Calculated properties

When a shorted capacitor of polar (Pca21) Hf0.5Zr0.5O2 (111) between Rh(111) electrodes (6 cation planes thick, ordered alloy, fcc Rh strained to fit the film, abrupt single-domain model, polarization counted from cubic fluorite, with 1/2 O removed and 1/2 F added for each outermost cation at its top interface, polarized toward the top interface) is calculated with r²SCAN+rVV10 (remark: not checked against measurements; includes any change in the interface's reconstruction), the energy change from the stoichiometric interface (relative to O2 and F2 at 0 K, uncorrected) is -0.39 eV per O replaced.
We ran PBEsol with a finer k-mesh on r²SCAN+rVV10 geometries on the Pt(111)/Pca2_1-Hf0.5Zr0.5O2(111)/Pt(111) junction in short circuit (6 cation planes thick, ordered alloy, fcc Pt strained to fit the film, abrupt single-domain model, polarization counted from cubic fluorite, with 1/2 O removed and 1/2 N added for each outermost cation at its top interface, polarized away from the top interface) (remark: not checked against measurements; an energy is sensitive to the k-mesh; an electrode reconstructed in the reference capacitor; includes any change in the interface's reconstruction) and found that its energy change from the stoichiometric interface (relative to O2 and N2 at 0 K, uncorrected) is 2.76 eV per O replaced.
We ran LDA on r²SCAN+rVV10 geometries on (001)-oriented polar orthorhombic ZrO2 (space group Pca2_1) between short-circuited (110)-oriented tungsten electrodes (film of 8 cation layers, bcc W adopting the film's in-plane lattice, abrupt interfaces, one polarization domain, polarization with cubic fluorite as the zero, top-interface outermost cations each with 1/2 O less and 1/2 N more, P oriented toward the top interface) (remark: not checked against measurements; includes any change in the interface's reconstruction) and found that its energy change from the stoichiometric interface (relative to O2 and N2 at 0 K, uncorrected) is 1.85 eV per O replaced.
We ran PBEsol on r²SCAN+rVV10 geometries on (111)-oriented polar orthorhombic HfO2 (space group Pca2_1) between short-circuited (0001)-oriented ruthenium electrodes (6 cation planes thick, hcp Ru strained to fit the film, abrupt single-domain model, polarization counted from cubic fluorite, with 1/2 O removed and 1/2 F added for each outermost cation at its top interface, polarized away from the top interface) (remark: not checked against measurements; includes any change in the interface's reconstruction) and found that its energy change from the stoichiometric interface (relative to O2 and F2 at 0 K, uncorrected) is 0.08 eV per O replaced.
When (111)-oriented polar orthorhombic ZrO2 (space group Pca2_1) between short-circuited (0001)-oriented ruthenium electrodes (6 cation planes thick, hcp Ru strained to fit the film, abrupt single-domain model, polarization counted from cubic fluorite, with 1/2 O removed and 1/2 N added for each outermost cation at its top interface, polarized toward the top interface) is calculated with RPBE on r²SCAN+rVV10 geometries (remark: not checked against measurements; includes any change in the interface's reconstruction), the energy change from the stoichiometric interface (relative to O2 and N2 at 0 K, uncorrected) is 1.99 eV per O replaced.
When a shorted capacitor of polar (Pca21) HfO2 (001) between W(110) electrodes (8 cation planes thick, bcc W strained to fit the film, abrupt single-domain model, polarization counted from cubic fluorite, with 1/2 O removed and 1/2 N added for each outermost cation at its top interface, polarized away from the top interface) is calculated with PBEsol with a finer k-mesh on r²SCAN+rVV10 geometries (remark: not checked against measurements; includes any change in the interface's reconstruction), the energy change from the stoichiometric interface (relative to O2 and N2 at 0 K, uncorrected) is 1.88 eV per O replaced.